compound, system, functional, remark, net growth per cycle of rhodium at a deposition temperature of 300 °C [atoms/nm²], net growth per cycle of rhodium at a deposition temperature of 400 °C [atoms/nm²]
"thermal ALD of Rh on Rh(100) from Rh(acac)(cod), then H2O", "doses: 10 Pa for 2 s then 100 Pa for 10 s, with 5 s purges, acac: acetylacetonate, cod: 1,5-cyclooctadiene", a mean-field microkinetic model on optB88-vdW//rev-vdW-DF2 (worse than guessing on published processes), "this model missed its lab check; the model has no sink for the precursor's carbon, so any that stays limits growth; saturation is unsure, as dense layers rebuild the surface; self-limited growth", 1.4, 1.4